DFT results

* HfNi2Si2 (space group I4/mmm), (100) surface, 5.6 Å film: DFT-PBEsol work function 4.66 eV